Calculated properties

hydroxylated rutile SnO2(110), with 4.7 terminal OH and 4.7 bridging OH per nm², etch step *Sn + *OH + HBr(g) → *Sn-Br + H2O(g) (HBr turning OH into H2O), 1.29 nm² cell | r2SCAN+rVV10 (remark: sensitive to the slab's thickness; the saddle covers only a later part of the step; charges from the smooth valence density) | Bader charge of the reacting Sn atom at the transition state 2.47 e | Bader charge of the reacting O atom at the transition state -1.36 e | Bader charge of the reacting Br atom at the transition state -0.62 e | Bader charge of the reacting H atom at the transition state 0.64 e
a-Ga-Zn-O (cation ratio Ga:Zn = 1:2), O atom (bonded to 1 Ga and 3 Zn; 3.75 Å from the defect) at an O vacancy holding one H (charge -1; as H on metal; the missing O was bonded to 1 Ga and 3 Zn; nearest metals Zn at 1.8 Å, Zn at 1.9 Å, Ga at 2.3 Å, Zn at 2.4 Å and Zn at 3.3 Å) | r²SCAN (remark: not checked against measurements; a learned potential made the glass; metals trap two of the electrons, and in HSE06 such forms are almost never as stable as charge +1; includes a lasting rearrangement of the glass; without the cell's charged background, about 0.2 eV higher per unit of positive charge; with the core hole its sign may differ) | initial-state O 1s binding-energy shift (relative to its element's mean in the defect-free film) -0.09 eV | initial-state O 1s binding-energy shift (relative to the same atom without the defect) -0.05 eV
W₅Si₃ (I4/mcm, #140), W5Si3-type structure, in tension along [110], other stresses relaxed | r²SCAN (remark: not checked against measurements; approximate; only a few wavevectors were tested) | true stress at the first instability (an elastic one) 25.8 GPa | engineering tensile strain at the first instability 10.0 %
GaAs (F4̄3m, #216), interstitial Cu at the perfect screw dislocation, Burgers vector 1/2⟨110⟩, line along ⟨110⟩, core structure: glide set, reconstructed with a double period, one defect per 16.0 Å of line | HSE06 on r2SCAN geometries (remark: the same calculation in r2SCAN missed its lab check in Si; the core shifts or is rebuilt, so it depends on the defects' spacing) | binding energy to the dislocation (positive if they attract, Fermi level 0.17 eV above the valence band) 0.84 eV | binding energy to the dislocation (positive if they attract, Fermi level 1.16 eV above the valence band) 1.72 eV
rock-salt MgO with 2 Zr for Mg and 2 Mg vacancies in 16 formula units, lowest arrangement found, stress-free, space group C2/m, pseudocubic axes a ≤ b ≤ c, single domain at 0 K and fixed strain | r2SCAN+rVV10 with PBEsol's Born charges and ε∞ (remark: this method missed its lab check; r2SCAN+rVV10 misses the rise in permittivity seen in real (Be,Mg)O films) | lowest principal static permittivity 10.0 | middle principal static permittivity 13.4 | highest principal static permittivity 14.9
hydroxylated monoclinic HfO₂ (001) facet with 7.6 μ-OH groups per nm², surface O atom (bonded to 2 Hf, and to B of the adsorbate; accepting an H bond from O; 0.1 Å below the adsorbate-free surface's top heavy atom) beside intact adsorbed BF3, coverage 0.95 per nm² | r2SCAN+rVV10 | shortest bond length O-Hf 2.15 Å | longest bond length O-Hf 2.16 Å | bond length O-B (to the adsorbate) 1.46 Å | hydrogen-bond length from H to its acceptor (accepted from O) 1.88 Å
layered Y-doped Pca2₁ HfO₂, Y on 12.5% of cation sites filling adjacent cation planes ⊥ b in turn, with compensating vacancies on 3.12% of O sites, stress-free, Hf28Y4O62 cell, uniform polarization reversal with the polar and spacer layers swapping roles | r2SCAN+rVV10 (remark: this method missed its lab check; real films switch at far lower fields) | intrinsic coercive field from the path's steepest slope (forward) 12.0 MV/cm | intrinsic coercive field from the path's steepest slope (backward) 9.4 MV/cm
gas-phase ligand exchange Ti(N(CH3)2)4 + Al(CH3)2Cl → Ti(N(CH3)2)3Cl + Al(N(CH3)2)(CH3)2 | r2SCAN-D4//ωB97X-D3(BJ) (remark: not checked against measurements) | reaction enthalpy at 298 K -36.2 kJ/mol
w-InN, Auᵢ | HSE06 + a hydrogenic model with r2SCAN's band mass (remark: an unsure finite-size correction; a lower state may be missing; spin-orbit coupling matters here, and is left out; less sure for a partly filled d or f shell; this method missed its lab check) | transition level above valence band (+1/0) 0.68 eV | transition level below conduction band (+1/0) 0.00 eV
4H-SiC, (B_{Si}–B_{Si}) defect complex, 4H polytype, charge -1, C1 symmetry, local vibrational mode: the 5th highest of 5, mostly of atoms other than the defect's B and B, in a phonon gap | r²SCAN (remark: its lab check passed, but had no case like this) | isotope shift of the harmonic wavenumber (¹⁰B in place of ¹¹B at both of the defect's B) 3.0 cm-1 | isotope shift of the harmonic wavenumber (¹³C in place of ¹²C at a C 1.81 Å from the defect's B) -6.9 cm-1
aqueous-phase attack of the HF₂⁻ ion that cleaves the Si–N bond of Si(OH)₃-NHSi(NH₂)₃ (a cluster representing silicon nitride), 3 further explicit waters, etchant at 1 mol/L, associative path | ωB97M-V/SMD//B3LYP-D4 (remark: this method missed its lab check; the vibrations don't confirm a saddle) | electronic energy of the second transition state relative to the separated reactants (Si-N breaks) -73.1 kJ/mol
Mo3Si (Pm-3n), Ti on Si's site, rich limits set by the pure elements or spontaneous vacancies, ignoring other compounds | optB86b-vdW on r2SCAN geometries (remark: not checked against measurements) | solution energy (Mo-rich, Ti from bulk Ti) -0.08 eV | solution energy (Si-rich, Ti from bulk Ti) 1.14 eV
ZrC (Fm3̄m, #225), Sb in solid solution, rich limits set by the pure elements or spontaneous vacancies, ignoring other compounds | r²SCAN (remark: this method missed its lab check) | equilibrium activation energy of diffusion by C vacancies, from its most stable site (Zr-rich) 3.27 eV | equilibrium activation energy of diffusion by C vacancies, from its most stable site (C-rich) 5.10 eV
MoC (P6̄m2, #187), Pd_{Mo}, rich limits set by the pure elements or spontaneous vacancies, ignoring other compounds | PBEsol on r2SCAN geometries (remark: not checked against measurements) | solution energy (Mo-rich, Pd from bulk Pd) 3.13 eV | solution energy (C-rich, Pd from bulk Pd) 2.68 eV
amorphous indium gallium zinc oxide with an atomic ratio of In:Ga:Zn = 1:2:1, O atom (bonded to 1 In, 1 Ga and 2 Zn; to 1 In, 1 Ga and 1 Zn without the defect; 2.92 Å from the defect) at an O vacancy holding two H (charge +2; as one H on metal and a hydroxyl; the missing O was bonded to 2 Ga and 1 Zn; nearest metals Ga at 1.6 Å, Zn at 2.7 Å, Ga at 2.8 Å, Ga at 2.8 Å and Ga at 3.1 Å) | r²SCAN (remark: not checked against measurements; a learned potential made the glass; without the cell's charged background, about 0.2 eV higher per unit of positive charge; with the core hole its sign may differ) | initial-state O 1s binding-energy shift (relative to its element's mean in the defect-free film) -0.05 eV | initial-state O 1s binding-energy shift (relative to the same atom without the defect) 0.58 eV
gas-phase dissociative ionization e⁻ + Nb(O)H(OiPr)2 → NbH(OiPr)2⁺ + O + 2 e⁻ | ωB97M-V//ωB97X-D3(BJ) (remark: not checked against measurements) | thermochemical threshold energy at 0 K 13.87 eV
hexagonal La₂O₃, Oᵢ, net spin 0 μB at charge 0 and 1 μB at charge -1, in a metastable form at charge 0 | DD-r2SCAN (remark: a lower electronic state was found; one charge is never the lowest (negative U); one vibration describes it poorly; the host also self-traps holes; such barriers missed their lab check, and real ones can be far lower) | classical capture barrier from the configuration-coordinate curves (hole capture at charge -1) 0.12 eV
InGaZnO₄ (space group R3m) with 4% Sb substitution on the In sublattice (4.9×10²⁰ cm⁻³), crystal with Ga and Zn in separate layers, periodic array of neutral dopants, at the undoped r2SCAN lattice, no spin-orbit coupling | TASK on r2SCAN geometries (remark: not checked against measurements) | shift of the valence band edge on doping (aligned at the host's cores) -0.006 eV | spectral weight kept by the valence band edge 100 % | share of the valence band edge on Sb 0.0 %
regular Si-N bond near the nitridated SiO₂/4H-SiC interface on either polar face of 4H-SiC, 0.3 Å into the amorphous SiO2 from interface 1, the Si face, (0001), of 4H-SiC against nitrided SiO2, total charge 0, reaction: Si-N + HF → Si-F + H-N | RPBE (remark: one path at one site in one model; an end point may not be fully relaxed; not checked against measurements) | energy of the final state relative to the neutral site alone and HF in the gas 1.68 eV
N₂H₄(ads) → NH₂NH(ads) + H(ads) on Mo(321) at a N(CH₃)₂ precoverage of 3.6 nm⁻², 1.11 nm² cell | RPBE//rev-vdW-DF2 | activation barrier from the adsorbed reactant 0.59 eV | reverse activation barrier from the separately adsorbed products 1.94 eV | energy of the transition state less that on the clean surface, both relative to the gas 0.93 eV
ZrB₂ (P6/mmm, #191), V_B–C complex | PBEsol on rescaled r2SCAN geometries (remark: not checked against measurements) | log10 of the vacancies per host atom needed to trap half of the C (100 °C) -85.6 | log10 of the vacancies per host atom needed to trap half of the C (400 °C) -47.5 | log10 of the vacancies per host atom needed to trap half of the C (800 °C) -29.9
2×1-reconstructed Si(100) surface with each dimer atom capped by a single hydrogen atom, reaction Si-H* + Ta(OEt)5 → Si-Ta(OEt)4* + EtOH (ligand exchange on a hydrogen-ended surface), 1.18 nm² cell | RPBE//r2SCAN+rVV10 (remark: not checked against measurements) | adsorption energy before reaction (negative if bound) 0.76 eV | reaction energy (from the separated reactants to the separated products) 1.30 eV | reaction energy (from the separated reactants to the adsorbed products, before desorption) 1.85 eV | desorption energy of the gaseous product -0.55 eV
the reaction Al(iPr-amd)(C2H5)2* → Al(iPr-amd)(C2H5)* + C2H5* on Al/Cu-terminated η2-CuAl(001) (axes b < c < a), iPr-amd: N,N'-diisopropylacetamidinate | optB88-vdW//rev-vdW-DF2 (remark: the same calculation in rev-vdW-DF2 missed its lab check; the barrier may be too low, as DFT didn't follow the whole path) | activation barrier from the adsorbed reactant 0.23 eV | energy of the transition state relative to the gas-phase reactant -1.29 eV
a single Bi adatom on Rh(110) | r2SCAN+rVV10 (remark: this method missed its lab check on barriers; the slab's magnetism may be an artefact) | hopping diffusion barrier in the easiest direction 0.495 eV | hopping diffusion barrier in the second easiest direction 1.336 eV | barrier for exchange with a surface atom 1.129 eV
amorphous indium gallium zinc oxide with an atomic ratio of In:Ga:Zn = 1:1:2, Ga atom (bonded to 4 O; 2.86 Å from the defect) at interstitial H (charge -1; as a hydroxyl; nearest metals Zn at 2.4 Å, In at 2.6 Å, In at 2.7 Å, Ga at 2.9 Å and Zn at 2.9 Å) | r²SCAN (remark: not checked against measurements; a learned potential made the glass; it may ionize in a larger cell; metals trap two of the electrons, and in HSE06 such forms are almost never as stable as charge +1; includes a lasting rearrangement of the glass; without the cell's charged background, about 0.2 eV higher per unit of positive charge; with the core hole its sign may differ) | initial-state Ga 1s binding-energy shift (relative to its element's mean in the defect-free film) 0.22 eV | initial-state Ga 1s binding-energy shift (relative to the same atom without the defect) 0.30 eV
alpha-quartz GeO₂ (P3₁21, #152), (F_{O}–F_{O}) defect complex, charge -1, spin 1/2, about C1 symmetry, nucleus: Ge with 2 O at 1.82 Å, 1 F at 1.83 Å and 1 Ge at 2.67 Å, with the most spin | DD-PBE0 on HSE06 geometries (remark: this charge is never the stable one) | quadrupole coupling eQVzz/h of ⁷³Ge 60.6 MHz | net spin on the atom (in its Voronoi cell) 0.299 electrons
NiSi₂ (Fm3̄m, #225), Oᵢ, most stable site, O next to 2 Si and 1 Ni, O taken from H2O with release of H2 | PBEsol on rescaled r2SCAN geometries (remark: not checked against measurements) | solution energy (without zero-point energy) 1.65 eV | solution energy (with zero-point energy from r2SCAN) 1.45 eV
reaction Ti(N(CH3)2)2Cl2* → Ti(N(CH3)2)2Cl* + Cl* on Al-terminated γ-TiAl(110) precovered with 5.8 C2H5 per nm², 1.37 nm² cell | RPBE//rev-vdW-DF2 (remark: the barrier may be too high, as the path starts above the reactants' lowest state; the surface itself rearranges; may include the slab's own magnetism; the program warned about an electronic state; the layer rearranges into a higher form than its reference, and a lower one may exist; may include a further rebuilding of the surface; it binds differently on the clean surface) | energy of the transition state less that on the clean surface, both relative to the gas 2.59 eV
wurtzite GaN, (Cd_{Ga}–Sc_{Ga}) defect complex, charge -1, atom: Sc with 4 N at 2.01 to 2.08 Å, part of the defect | r2SCAN ΔSCF (remark: such values missed their lab check, which had only other elements) | core-level Sc 2p binding-energy shift (relative to Sc on Ga's site at charge 0) -0.60 eV | initial-state part of the Sc 2p shift (relative to Sc on Ga's site at charge 0) -0.58 eV | final-state (screening) part of the Sc 2p shift (relative to Sc on Ga's site at charge 0) -0.02 eV
gaseous SnMeF2, name: difluoro(methyl)tin | binary-encounter-Bethe (BEB) theory on G0W0 levels//ωB97X-D3(BJ) (remark: not checked against measurements) | total electron-impact ionization cross section at 10 eV 0.0295 Å² | total electron-impact ionization cross section at 12 eV 0.185 Å² | total electron-impact ionization cross section at 15 eV 0.687 Å² | total electron-impact ionization cross section at 20 eV 2.57 Å² | total electron-impact ionization cross section at 30 eV 5.44 Å² | total electron-impact ionization cross section at 50 eV 8.02 Å²
hydroxyl-covered (0001) face of alpha-Al₂O₃ bearing 15.3 bridged OH groups per square nanometre, C atom (in C12H30HfN3; bonded to 2 H, N and C; one of 6 alike) of the adsorbed product of the step O-H* + Hf(NEt2)4 → O-Hf(NEt2)3* + HNEt2, coverage 0.73 per nm² | HSE06 ΔSCF on r2SCAN+rVV10 geometries (remark: not checked against measurements; the product may have lower forms) | core-level C 1s binding-energy shift (relative to C bonded to 2 H, N and C in gaseous Hf(NEt2)4, a mean over 8 such atoms) -1.53 eV
amorphous indium gallium zinc oxide with an atomic ratio of In:Ga:Zn = 1:4:1, In atom (bonded to 5 O; to 6 O without the defect; 3.90 Å from the defect) at an O vacancy holding one H (charge -1; as H on metal; the missing O was bonded to 1 In, 2 Ga and 1 Zn; nearest metals Ga at 1.7 Å, Zn at 2.1 Å, In at 2.3 Å, Ga at 2.6 Å and Ga at 3.4 Å) | r²SCAN (remark: not checked against measurements; a learned potential made the glass; metals trap two of the electrons, and in HSE06 such forms are almost never as stable as charge +1; includes a lasting rearrangement of the glass; without the cell's charged background, about 0.2 eV higher per unit of positive charge; with the core hole its sign may differ) | initial-state In 1s binding-energy shift (relative to its element's mean in the defect-free film) 0.15 eV | initial-state In 1s binding-energy shift (relative to the same atom without the defect) 0.08 eV